First-principles data

## AlTa₃C₂ (space group P6₃/mmc, No. 194), iron incorporated on the aluminum sublattice, 25% Fe
GGA-PBE results
a-axis length: 3.106 Å
unit-cell edge length c: 18.98 Å
mean dopant–neighbour distance over the 12 closest atoms: 2.879 Å
ΔV_atom/V_atom: -1.107 %

## LaTe₂(100) slab (space group Pma2, No. 28), 6.8 Å film
BLYP results
remark: doubtful: it includes the strain energy of another functional's geometry
surface energy: 0.5 J/m²

## HgCdSTe(112̄0) slab (space group R3m, No. 160), 4.4 Å film
DFT-LDA results
ionization energy: 5.7 eV

## TaSiC₂(112̄0) slab (space group P6₃mc, No. 186), 6.4 Å film
GGA-PBE results
WF: 3.7 eV

## Cd2AsCl (space group P3m1), (11-20) surface, 9.0 Å film
HSE06 hybrid DFT results
EA: 4.1 eV

## tetragonal LaOCl(100) slab, 4.1 Å film
HSE06@PBE results
EA: 1.1 eV

## NiPdSi₂(001) slab (space group P2₁/m, No. 11), 5.9 Å film
GGA-PBE results
surface energy: 1.6 J/m²

## MoWO₆ (space group P4mm, No. 99), neutral tungsten on the molybdenum site, 32-atom cell, from the pure elements
GGA-PBE results
remark: doubtful
energy of formation: -1.0 eV